Simulation summary

a-In-Ga-O (cation ratio In:Ga = 2:1), 108 O atoms, pristine structure from quench run 6
functional: r²SCAN
remark: such values missed their lab check; a learned potential made the glass
absolute oxygen-17 quadrupolar coupling C_Q averaged over all oxygen atoms: 3.79 MHz
¹⁷O QCC C_Q (mean magnitude over the 58 oxygen atoms coordinated to 3 metal centers): 4.87 MHz
¹⁷O QCC C_Q (mean magnitude over the 50 oxygen atoms coordinated to 4 metal centers): 2.55 MHz

a-Ga-Zn-O (cation ratio Ga:Zn = 2:1), without defects
functional: r2SCAN with semicore states
remark: such values missed their lab check; a learned potential made the glass
¹⁷O ⟨abs(C_Q)⟩ (mean over 8 quenched cells): 4.77 MHz
site-averaged absolute NQCC (C_Q) of O-17, minimum among 8 quenched structures: 4.63 MHz
site-averaged absolute NQCC (C_Q) of O-17, maximum among 8 quenched structures: 4.90 MHz
1σ of the mean absolute ¹⁷O C_Q over 8 quenched samples: 0.09 MHz
mean size of the quadrupole coupling C_Q of ⁶⁷Zn, mean over 8 quenched samples: 24.5 MHz
minimum mean magnitude of the ⁶⁷Zn nuclear quadrupole coupling constant C_Q over 8 quenched samples: 20.4 MHz

a-Ga₂O₃, without defects
functional: HSE06 on r2SCAN geometries
remark: such values missed their lab check; a learned potential made the glass
¹⁷O ⟨abs(C_Q)⟩ (mean over 8 quenched cells): 5.29 MHz
site-averaged absolute NQCC (C_Q) of O-17, minimum among 8 quenched structures: 5.14 MHz
site-averaged absolute NQCC (C_Q) of O-17, maximum among 8 quenched structures: 5.43 MHz
1σ of the mean absolute ¹⁷O C_Q over 8 quenched samples: 0.09 MHz
average magnitude of the ⁷¹Ga quadrupole coupling constant C_Q, mean of 8 quenched samples: 17.2 MHz
gallium-71 mean absolute C_Q (min of 8 quenched samples): 16.6 MHz

a-Ga-Zn-O (cation ratio Ga:Zn = 5:1), without defects
functional: r²SCAN
remark: such values missed their lab check; a learned potential made the glass
¹⁷O ⟨abs(C_Q)⟩ (mean over 8 quenched cells): 4.94 MHz
site-averaged absolute NQCC (C_Q) of O-17, minimum among 8 quenched structures: 4.76 MHz
site-averaged absolute NQCC (C_Q) of O-17, maximum among 8 quenched structures: 5.22 MHz
1σ of the mean absolute ¹⁷O C_Q over 8 quenched samples: 0.17 MHz
mean size of the quadrupole coupling C_Q of ⁶⁷Zn, mean over 8 quenched samples: 20.8 MHz
minimum mean magnitude of the ⁶⁷Zn nuclear quadrupole coupling constant C_Q over 8 quenched samples: 17.8 MHz

amorphous 3:1:1 indium-gallium-zinc oxide, 98 O atoms, pristine structure from quench run 8
functional: r²SCAN
remark: such values missed their lab check; a learned potential made the glass
absolute oxygen-17 quadrupolar coupling C_Q averaged over all oxygen atoms: 3.56 MHz
¹⁷O QCC C_Q (mean magnitude over the 42 oxygen atoms coordinated to 3 metal centers): 4.72 MHz
¹⁷O QCC C_Q (mean magnitude over the 53 oxygen atoms coordinated to 4 metal centers): 2.66 MHz

a-Ga-Zn-O (cation ratio Ga:Zn = 1:5), 78 O atoms, pristine structure from quench run 4
functional: r²SCAN
remark: such values missed their lab check; a learned potential made the glass
absolute oxygen-17 quadrupolar coupling C_Q averaged over all oxygen atoms: 3.04 MHz
¹⁷O QCC C_Q (mean magnitude over the 25 oxygen atoms coordinated to 3 metal centers): 4.48 MHz
¹⁷O QCC C_Q (mean magnitude over the 53 oxygen atoms coordinated to 4 metal centers): 2.36 MHz

a-In-Zn-O (cation ratio In:Zn = 1:2), 84 O atoms, pristine structure from quench run 3
functional: r²SCAN
remark: such values missed their lab check; a learned potential made the glass
absolute oxygen-17 quadrupolar coupling C_Q averaged over all oxygen atoms: 2.22 MHz
¹⁷O QCC C_Q (mean magnitude over the 3 oxygen atoms coordinated to 3 metal centers): 3.98 MHz
¹⁷O QCC C_Q (mean magnitude over the 76 oxygen atoms coordinated to 4 metal centers): 2.14 MHz
¹⁷O QCC C_Q (mean magnitude over the 5 oxygen atoms coordinated to 5 metal centers): 2.28 MHz

amorphous In-Ga-Zn oxide (In:Ga:Zn = 10:1:1), 105 O atoms, defect-free, quenched sample 5
functional: HSE06 on r2SCAN geometries
remark: such values missed their lab check; a learned potential made the glass
absolute oxygen-17 quadrupolar coupling C_Q averaged over all oxygen atoms: 3.50 MHz
¹⁷O QCC C_Q (mean magnitude over the 40 oxygen atoms coordinated to 3 metal centers): 4.75 MHz
¹⁷O QCC C_Q (mean magnitude over the 64 oxygen atoms coordinated to 4 metal centers): 2.74 MHz